Simulation summary

With PBEsol, we obtain for a (100)-oriented tetragonal La2Y2Ge2O surface (I4/mmm) (6.8 Å thick layer) a surface energy per unit area of 1.17 J m-2. With r2SCAN, we obtain for a (11-20)-oriented rhombohedral AlB3N4 surface (R3m) (6.7 Å thick layer) a surface energy per unit area of 1.50 J m-2. With PBEsol+SOC, we obtain for the (100) surface of GdAlO3 perovskite (Pnma) (5.3 Å film) a surface energy per unit area of 1.46 J m-2. With PET-MAD-S 1.6 (machine-learned potential), we obtain for a (10-11)-oriented hexagonal Au3Ag2In3 surface (P63/mcm) (11.0 Å thick layer) a surface energy per unit area of 0.79 J m-2. Calculations on a (001)-oriented tetragonal W6Mo surface (I4/mmm) (11.0 Å thick layer) with SevenNet-l3i5 (machine-learned potential) yield a surface energy per unit area of 5.90 J m-2. With PBEsol, we obtain for a (010)-oriented orthorhombic TiV3 surface (Cmcm) (8.6 Å thick layer) a surface energy per unit area of 2.32 J m-2. With PBEsol, we obtain for a (100)-oriented tetragonal Ag2CdSiTe4 surface (I-42m) (12.5 Å thick layer) a surface energy per unit area of 0.45 J m-2. Calculations on a (001)-oriented tetragonal CrNi2 surface (I4/mmm) (21.3 Å thick layer) with HSE06 (remark: doubtful: it includes the strain energy of another functional's geometry) yield a surface energy per unit area of 2.19 J m-2. With r²SCAN+SOC, we obtain for a (110)-oriented tetragonal W4Mo5 surface (I4/mmm) (13.3 Å thick layer) a surface energy per unit area of 3.19 J m-2. Calculations on the (100) surface of LaScTiIr2 (I-4m2) (6.4 Å film) with vdW-DF (remark: doubtful: it includes the strain energy of another functional's geometry) yield a surface energy per unit area of 1.55 J m-2. With PBEsol, we obtain for the (100) surface of KAuO2 (Cmcm) (8.7 Å film) a surface energy per unit area of 0.20 J m-2. With SOGGA, we obtain for a (100)-oriented orthorhombic In2AlN2As surface (Imm2) (7.3 Å thick layer) (remark: doubtful: it includes the strain energy of another functional's geometry) a surface energy per unit area of 0.96 J m-2. Calculations on a (11-20)-oriented rhombohedral Pd2Te3 surface (R-3m) (8.2 Å thick layer) with r2SCAN yield a surface energy per unit area of 0.61 J m-2. With r²SCAN+rVV10, we obtain for a (110)-oriented tetragonal Ta4Nb5Rh surface (P4/mmm) (9.2 Å thick layer) (remark: doubtful: it includes the strain energy of another functional's geometry) a surface energy per unit area of 2.68 J m-2. With r²SCAN+rVV10+SOC, we obtain for the (001) surface of orthorhombic Sc2Te3 (scandium(III) telluride) (Fddd) (18.2 Å thick layer) (remark: doubtful: it includes the strain energy of another functional's geometry) a surface energy per unit area of 0.50 J m-2. Calculations on a (110)-oriented cubic HfPdCuIn surface (F-43m) (13.6 Å thick layer) with r2SCAN yield a surface energy per unit area of 1.61 J m-2.